Calculated properties

bare RuAl(110), ordered monolayer of the alcohol C10H5F17O (R-OH → RO* + ½ H2, R = 1H,1H,2H,2H-perfluorodecyl), 2.28 molecules per nm², 2 per cell by optB88-vdW on rev-vdW-DF2 geometries (remark: this kind of calculation missed its lab check; r2SCAN+rVV10's magnetism here may be an artefact; such changes were mostly too negative; noisy by about 0.05 eV) → change in work function on coating -0.79 eV
antipolar orthorhombic (Pbca) HfO2 doped with 12.5 cat.% Sc, charge-compensated by oxygen vacancies on 3.12% of the O sites, epitaxially strained to the (001) plane of the polar phase at 0% biaxial strain, in its own lowest-energy orientation, single Hf28Sc4O62 SQS by GGA-PBEsol (remark: not checked against measurements) → energy relative to the polar Pca21 film -5.3 meV per formula unit
gas-phase reaction Ru(C2H5)Cp(CO)2 + Si(OH)(OSiH3)3 → Ru(OSi(OSiH3)3)Cp(CO)2 + C2H6, second reactant: a molecular model of a lone silanol; surface modeled: silica by ωB97M-V//ωB97X-D3(BJ) (remark: not checked against measurements) → reaction enthalpy at 298 K -32.1 kJ/mol, Gibbs energy of reaction at 100 °C and 1 bar -9.3 kJ/mol, Gibbs energy of reaction at 200 °C and 1 bar -2.5 kJ/mol, Gibbs energy of reaction at 300 °C and 1 bar 4.4 kJ/mol, Gibbs energy of reaction at 400 °C and 1 bar 11.5 kJ/mol
reaction Hf(cyclo[CCHCHCHCH])(CH3)2(Cp)* → Hf(CH3)2(Cp)* + cyclo[CCHCHCHCH]* on Hf/N-terminated HfN(100) by r2SCAN+rVV10//rev-vdW-DF2 (remark: the same calculation in rev-vdW-DF2 missed its lab check; a much lower path may exist) → activation barrier from the adsorbed reactant 2.56 eV
the reaction SiCH3* → CH3* + Si* on Si/Ti-terminated C54-TiSi2(131) (axes a < b < c) by rev-vdW-DF2 (remark: this method missed its lab check) → activation barrier from the adsorbed reactant 0.59 eV
decomposition of RuCl2(CO)3* to RuCl2(CO)2* + CO* on Si-covered Ru/Si-terminated RuSi(110) (CsCl structure type) at 14.4 Si/nm², 0.97 nm² surface supercell by harmonic transition-state theory on optB88-vdW//rev-vdW-DF2 (remark: the same calculation in rev-vdW-DF2 missed its lab check on clean surfaces' barriers; the barrier may be too high, as the path starts above the reactants' lowest state; only an estimate, as no saddle converged; may be too fast, as any rise to the separated fragments isn't counted) → log10 of the reaction probability per collision from the gas (300 °C) 0.0
rhombohedral Sb2Te3 in R-3m, Mn on Sb's site by r2SCAN+rVV10 with HSE06 band edges (remark: a further charge may be stable; this method missed its lab check) → highest stable charge 0.00 e, lowest stable charge -1 e
initially bare NiSi(010), in the setting Pnma, whose b is the shortest axis, after adsorbing 0.9 N per nm², 1.13 nm² cell by r2SCAN+rVV10 (remark: a rebuilt layer, which a real surface needn't reach; the starting surface has a lower form) → work function 4.91 eV, change in work function from the unmodified surface 0.13 eV
amorphous Ga2O3, O atom (bonded to 4 Ga at 1.89 to 2.30 Å), defect-free, quenched sample 7 by LAK on r2SCAN geometries (remark: such values missed their lab check; a learned potential made the glass) → quadrupole coupling C_Q of ¹⁷O 2.72 MHz
(101)-oriented α-cristobalite SiO2 with a single-silanol surface concentration of 4.9 × 10¹⁴ cm⁻², Y atom (in C10H10Y; bonded to 10 C, and to 2 O of the surface) of the adsorbed product of the step O-H* + YCp3 → O-Y(C5H5)2* + CpH, at a coverage of 0.61/nm² by r2SCAN ΔSCF on r2SCAN+rVV10 geometries (remark: not checked against measurements; the product may have lower forms; less sure for a transition metal in a compound) → core-level Y 3d5/2 binding-energy shift (relative to Y bonded to 15 C in gaseous YCp3) -0.31 eV, initial-state part of the Y 3d5/2 shift (relative to Y bonded to 15 C in gaseous YCp3) -0.05 eV, final-state (screening) part of the Y 3d5/2 shift (relative to Y bonded to 15 C in gaseous YCp3) -0.26 eV
amorphous ZrO2 sandwiched between TiN(001) electrodes with 5.2 additional O atoms/nm², Zr atom (bonded to 6 O at 2.08 to 2.25 Å and 1 N at 2.72 Å; 1.9 Å from the defect's centre; 2.7 Å into the amorphous ZrO2 from the electrode's outer plane) at an O vacancy (2.0 Å into the amorphous ZrO2 from the electrode's outer plane) in a stack by LAK ΔSCF on r2SCAN geometries (remark: atoms' shifts narrowly missed their lab check; one small model of the interface; includes a wider rearrangement of the stack; atoms move off their sites; the defect has rebonded away from its first site; a final state screened by an electron from the metal, up to 1 eV under the poorly screened one; the oxide's binding energies are probably too high) → difference of the Zr 3d binding energy from that of gaseous ZrF4 (the solid's counted from the Fermi level, and the gas's from the vacuum level) -8.86 eV
Si3H8 adsorbed on Si-terminated CoSi2(111) precovered with 4.0 (Cp) per nm², 1.49 nm² cell by r2SCAN+rVV10//rev-vdW-DF2 (remark: the same calculation in rev-vdW-DF2 missed its lab check on clean surfaces; the layer has a lower arrangement that the search missed) → adsorption energy (negative if bound) -0.68 eV